DFT results

DFT-PBEsol gives BaPbO3 (space group Imma) a lowest optical phonon at the zone centre (negative if imaginary) of 61.67 cm⁻¹.